At the PET-OMat-S (machine-learned potential) level, barium iron niobate [No. 123] (P4/mmm ordering, 67% unlike pairs) shows a relative energy vs. the P4/mmm ordering with 33% heteroatomic pairs of -11.84 meV per atom. At the GGA-PBE level, BaSrHf2O6 [P4/mmm] (P4/mmm order with 67% unlike pairs) shows a relative energy vs. the P4/mmm ordering with 33% heteroatomic pairs of 1.645 meV per atom. At the SevenNet-l3i5+D3(BJ) (machine-learned potential) level, BaSrTi2O6 [Fm-3m] shows a relative energy vs. the P4/mmm ordering with 33% heteroatomic pairs of 7.123 meV per atom. At the r2SCAN meta-GGA level, ScBa2BiO6 [Fm-3m] (P4/mmm order with 100% unlike pairs) shows a relative energy vs. the P4/mmm ordering with 33% heteroatomic pairs of -60.01 meV per atom.